BaMg2Se3 (Immm) | r2SCAN+rVV10 | wavenumber of the lowest optical phonon at the Γ point 46 cm-1 | top of the phonon spectrum at Γ with the LO–TO correction applied 339 cm-1
Cr3MoO6 (R3, rhombohedral) | r2SCAN+U | wavenumber of the lowest optical phonon at the Γ point 226 cm-1
Ba2CoSi2O7 (P-421m, tetragonal) | r2SCAN+U | wavenumber of the lowest optical phonon at the Γ point 59 cm-1
double perovskite barium nickel tungstate | r2SCAN+U | wavenumber of the lowest optical phonon at the Γ point 124 cm-1